First-principles data

| Formula | Symmetry | Functional | Remark | Result |
|---|---|---|---|---|
| KNa3Pa4O12 | Im-3 | r2SCAN+SOC | - | SOC-induced valence-band spin splitting 0.00 meV; valence-band spin-splitting coefficient α 0.00 eV Å; conduction-electron spin splitting 0.00 meV; linear spin-splitting coefficient of the conduction band 0.00 eV Å |
| FrBaTaS<sub>4</sub> | P2<sub>1</sub>/m | r2SCAN+rVV10 | - | mean atomic volume 32 Å³ per atom |
| RbPbVO<sub>4</sub> | P2<sub>1</sub>/m | r²SCAN | - | splitting of the top two valence bands 0.00 eV |
| Cs4GaCl5 | I4 | r2SCAN+rVV10 | - | m<sub>e</sub>* (∥ ab) 11 m0; effective mass of electrons along the crystallographic c axis 0.35 m0 |
| LaFeZr<sub>2</sub>N<sub>4</sub> | Cmcm | r²SCAN | - | bulk modulus B 197 GPa |
| ZrAs<sub>2</sub>Te | Pm | r2SCAN+rVV10 | - | zirconium electric field gradient (V<sub>zz</sub>) 5.15 ×10²¹ V/m²; EFG asymmetry parameter η at the Zr site 0.15; magnitude of e²qQ/h at the Zr site 21.9 MHz; highest ν<sub>NQR</sub>(Zr) 6.55 MHz; tellurium electric field gradient (V<sub>zz</sub>) -6.92 ×10²¹ V/m²; EFG asymmetry parameter η at the Te site 0.31 |
| CeMnH5 | Cmcm | r²SCAN | - | Ce magnetic moment 0.76 μ_B; Mn magnetic moment -0.73 μ_B |
| AgNiCrF6 | P-31c | r2SCAN+U | - | rate of change of the band gap with pressure -85.8 meV/GPa; theoretical bandgap volume deformation potential α<sub>V</sub> 4.52 eV; theoretical slope of the minimum direct gap vs. ln(V/V<sub>0</sub>) 4.59 eV; fractional change in magnetic moment per fractional change in volume 0.02; incompressibility K 52.7 GPa |
| Y<sub>2</sub>PdPt | P2<sub>1</sub>/m | r²SCAN | - | N(E<sub>F</sub>) with SOC 0.58 per eV per atom |
| Mo<sub>2</sub>Mn<sub>3</sub>Fe | P6<sub>3</sub>/mmc | r²SCAN | - | ρλ along the worst axis 20.3 ×10⁻¹⁶ Ω m²; charge-current spin polarization P<sub>j</sub> -2 % |
| SnW<sub>3</sub>(PO<sub>4</sub>)<sub>6</sub> | P1 | r2SCAN+U shifted to the HSE06 gap | - | index of refraction at 589 nm for light polarized 19° from the c-axis 1.68; RI at 589 nm (vibration direction 50° from b) 1.75; real part of the refractive index at 589 nm with the electric field 18° off the a axis 1.81 |
| HgAu<sub>2</sub>Te<sub>2</sub> | C2/m | r2SCAN+rVV10 | - | electron m* at 12° relative to the a axis 0.036 m0; electron effective mass along b 1.1 m0; electron effective mass m<sub>e</sub>* at 12° from the (001) normal 1.1 m0 |
| YAgSe<sub>2</sub> | P2<sub>1</sub>2<sub>1</sub>2<sub>1</sub> | r²SCAN | - | elastic stiffness C11 79.0 GPa; elastic stiffness C12 38.1 GPa; elastic stiffness C13 44.3 GPa; elastic stiffness C22 81.6 GPa; elastic stiffness C23 47.0 GPa; elastic stiffness C33 98.1 GPa |
| BaCaZn2Ge2 | P-3m1 | r²SCAN | - | volume-specific absorption cross-section σ<sub>abs</sub>/V of a small sphere in H₂O (400–700 nm) 16 μm²/μm³; volume-specific absorption cross-section σ<sub>abs</sub>/V of a small sphere in H₂O (700–1350 nm) 2.7 μm²/μm³ |
| Ag<sub>2</sub>InSnTe<sub>4</sub> | I-42m | r2SCAN+rVV10 | - | mean Bader basin volume V<sub>Bader</sub> of Ag 25.7 Å3; mean Bader basin volume V<sub>Bader</sub> of In 25.4 Å3; mean Bader basin volume V<sub>Bader</sub> of Sn 30.1 Å3; mean Bader basin volume V<sub>Bader</sub> of Te 42.2 Å3 |
| Sr<sub>2</sub>PO<sub>3</sub>N | Pnma | r²SCAN | - | splitting of the top two valence bands 0.00 eV |
| FeIn<sub>2</sub>TiO<sub>6</sub> | P1 | r2SCAN+U | - | elastic stiffness C11 286 GPa; elastic stiffness C12 159 GPa; elastic stiffness C13 119 GPa; elastic stiffness C22 276 GPa; elastic stiffness C23 112 GPa; elastic stiffness C33 215 GPa |
| Hf<sub>2</sub>NiIr<sub>3</sub>Si<sub>4</sub> | P-4m2 | r²SCAN | - | bulk modulus B 215 GPa |
| InGaN2 | Pmc21 | r²SCAN | - | magnitude of e²qQ/h at the Ga site 7.90 MHz; highest ν<sub>NQR</sub>(Ga) 4.38 MHz |
| MnScN2 | C2/m | r²SCAN | elastically unstable | elastic stiffness C44 -46.0 GPa; elastic stiffness C55 194 GPa; elastic stiffness C66 -30.0 GPa; elastic stiffness C15 -69.3 GPa; elastic stiffness C25 -6.0 GPa; elastic stiffness C35 -49.8 GPa |
| MgPd<sub>14</sub>As | Amm2 | r²SCAN | - | plasma frequency ω<sub>p</sub> 3.08 eV; root-mean-square Fermi velocity 2.22 ×10⁵ m/s; product of resistivity and mean free path 13.3 ×10⁻¹⁶ Ω m²; minimum plasma frequency 2.62 eV; highest plasma frequency ω<sub>p</sub> in any direction 3.40 eV; figure of merit ρλ along the optimal transport axis 11.7 ×10⁻¹⁶ Ω m² |
| ZrIn<sub>2</sub> | Cmmm | r²SCAN | - | real part ε<sub>1</sub> of the complex permittivity for 633 nm light 5.7; ε<sub>2</sub> at 633 nm 25 |
| MgScAlO<sub>4</sub> | Imma | r²SCAN | - | mean Bader basin volume V<sub>Bader</sub> of Mg 4.5 Å3; mean Bader basin volume V<sub>Bader</sub> of Sc 7.9 Å3; mean Bader basin volume V<sub>Bader</sub> of Al 3.8 Å3; mean Bader basin volume V<sub>Bader</sub> of O 14.3 Å3 |
| BiSbCl | C2/m | r2SCAN+rVV10 | - | electron effective mass along b 0.19 m0; m<sub>e</sub>* (4° from [10−1]) 0.21 m0; m<sub>e</sub>* (14° from [101]) 0.50 m0 |